DFT results

| Formula | Space group | Case | Functional | Remark | Result |
|---|---|---|---|---|---|
| Zr4NbZn3 | P4/mmm, #123 | niobium-site chromium (Cr_Nb), substitution level 1/4 | GGA-PBEsol | - | substitution energy E_sub 0.3 eV |
| TaMo2WSe8 | Pmm2, #25 | - | GFN1-xTB (tight binding) | - | average DOS within approximately ±0.4 eV of the Fermi level 0.391 states/eV per atom; isotropic shear modulus μ (Hill approximation) 28.50 GPa; Young's modulus E in the Hill approximation 72.03 GPa; highest Γ-point phonon frequency of the simulation cell 297.8 cm-1; alloy formation enthalpy from the Pmm2 parent compounds TaW3Se8 and TaMo3Se8 -13.54 meV per atom; νH 0.264 |
| CaY2Ru | - | thin (110)-oriented layer, approximately 10 Å thick, indexed in the ordered unit cell, with Ba on the outermost Ca sites | rev-vdW-DF2 | - | work function 2.9 eV |
| V6Fe7 | R-3m | (10-11) surface, 11.8 Å film | GGA-PBEsol | doubtful | surface energy γ 3.2 J m-2 |
| RbKNaSb | F-43m, #216 | antimony-site bismuth (Bi_Sb), substitution level 1/8 | PET-OMat-S (machine-learned potential) | - | substitution energy E_sub 0.2 eV |
| InSn | Pmmn, #59 | indium-site zinc (Zn_In), 25% Zn-doped | MS-PBEl | - | average DOS within approximately ±0.4 eV of the Fermi level 0.466 states/eV per atom |
| CaPbO3 | Pnma | (001) surface, 11.3 Å film | HISS | - | theoretical minimum direct band gap 2.079 eV |
| Ca2RhGeSn | C2/m, #12 | neutral germanium vacancy (V_Ge), 30-site supercell | r²SCAN | - | mean outward relaxation of the nearest neighbours around the defect 0.336 Å; displacement d_max of the most displaced host atom 0.461 Å |